DFT results

formula, space group, functional, remark, result
D023 MnPd3, I4/mmm, r²SCAN, -, heat of formation -0.37 eV/atom
InAsSe3, Cmc21, "MPB, on r2SCAN with the gap of HSE06", the shortest wavelength that was tried, lower wavelength bound of a waveguide's anomalous-dispersion regime 1200 nm